First-principles data

| Formula | Case | Theory | Remark | log10(k∞,max/s⁻¹) at 200 °C | log10(k∞,max/s⁻¹) at 300 °C | log10(k∞,max/s⁻¹) at 400 °C |
|---|---|---|---|---|---|---|
| the gas-phase reaction SnBr4 → SnBr3 + Br | - | a collision-limit estimate on CCSD(T)//PBE0-D3(BJ) | not checked against measurements | -14.3 | -8.7 | -4.7 |
| the gas-phase reaction As(tBu)Cl2 → AsCl2 + tBu | - | a collision-limit estimate on CCSD(T)//PBE0-D3(BJ) | not checked against measurements | -7.5 | -2.7 | 0.7 |
| gas-phase reaction CoCp(cod) → CoCp + cod | cod: 1,5-cyclooctadiene | a collision-limit estimate on ωB97M(2)//PBE0-D3(BJ) | not checked against measurements; far from the other functionals | -27.9 | -19.5 | -13.6 |
| gas-phase reaction HfCl(OH)3 → Hf(OH)3 + Cl | - | a collision-limit estimate on ωB97M(2)//PBE0-D3(BJ) | not checked against measurements | -40.2 | -30.4 | -23.5 |